Computed values

Calculations on Li<sub>4</sub>CuNBr<sub>2</sub> (Immm) with DFT (r2SCAN) yield a V/N of 17.2 Å³ per atom. With DFT (r2SCAN), we obtain for a (11-20)-oriented surface of BaAuO<sub>2</sub> (P6<sub>3</sub>/mmc) (8.4 Å film) a mean nearest-neighbour distance of 2.077 Å, a film thickness t from the outermost nuclear positions of 6.179 Å and a minimum interatomic distance of 1.885 Å. With DFT (LDA), we obtain for the (100) surface of RbMgBi (P4/nmm) (4.9 Å film) a valence band maximum below the vacuum level of 3.16 eV. Calculations on a (110)-oriented surface of AuSnSb<sub>2</sub> (I-42d) (9.0 Å film) with DFT (r2SCAN) yield a mean nearest-neighbour distance of 2.707 Å, a film thickness t from the outermost nuclear positions of 7.397 Å and a minimum interatomic distance of 2.633 Å. With DFT (LDA), we obtain for I<sub>Te</sub> (next to 2 Bi, 3 In and 1 Sb) in In<sub>2</sub>BiSbTe<sub>4</sub> (P2/m) (1 in 16) a calculated energy separation between the highest filled and lowest empty states of 0.000 eV. With HISS, we obtain for LaAuAgGe<sub>2</sub> (I-4m2) a calculated bandgap of 0.00 eV. Calculations on Co<sub>4</sub>InS<sub>8</sub> (F-43m) with PET-OMat-S (machine-learned potential) yield a lowest zone-center optical phonon frequency (negative if imaginary) of 102.1 cm-1. Calculations on a nanosheet of P<sub>2</sub>S<sub>3</sub> (Pmn2<sub>1</sub>) (4 layers) with rVV10 yield a cleavage energy E<sub>cl</sub> of 0.28 J m⁻². With DFT-PBEsol, we obtain for RbAgHgTe<sub>2</sub> (C2/m) an enthalpy of formation of -0.42 eV per atom. Calculations on HfIrCuAl (F-43m) with r²SCAN+SOC yield a D(E) averaged from about 0.4 eV below to about 0.4 eV above E<sub>F</sub> of 0.533 states/eV per atom. With DFT (LDA), we obtain for Co<sub>V</sub> in Rb<sub>2</sub>LiVF<sub>6</sub> (Fm-3m) (1 in 4) (remark: doubtful: the average over energy may be far from the value at the Fermi level itself, and can even change the other way) a D(E) averaged from about 0.4 eV below to about 0.4 eV above E<sub>F</sub> of 0.420 states/eV per atom and a spin polarisation near the Fermi level of 49.69 %. Calculations on P<sub>O</sub> in rutile SnO<sub>2</sub> (12.5% P) with BLYP+SOC yield a calculated energy separation between the highest filled and lowest empty states of 0.000 eV.